First-principles data

Q: What does rev-vdW-DF2 give for interstitial B in the Nb(110) subsurface (1.6 B/nm², most stable site at a depth of 2.15–4.3 Å)?
A: The wavenumber ν̃ of the lowest of three localised boron vibrations in a static lattice is 525 1/cm, the frequency ν of the second stiffest of the three localized B modes with the host held fixed is 531 1/cm and the vibrational wavenumber of B in the frozen host (highest of its three modes) is 747 1/cm.